First-principles data

[HISS] oxygen-vacancy–hydrogen complex near the amorphous HfO2/amorphous SiO2 interface (model no. 2), at a depth of 0.3 Å in amorphous HfO2 from interface 1 (remark: one site in one model; the same calculation in HSE06 missed its lab check): ε(+1/-1) − E_VBM, a-HfO2 = 5.04 eV
[DFT-r2SCAN] V_O with added H near the a-HfO2/a-Al2O3 interface, at a depth of 0.9 Å in amorphous Al2O3 from interface 1 (remark: one site in one model; a metastable level in HSE06; the glass itself may hold the carrier; the same calculation in HSE06 missed its lab check): ε(+1/0) − E_VBM, a-HfO2 = 4.20 eV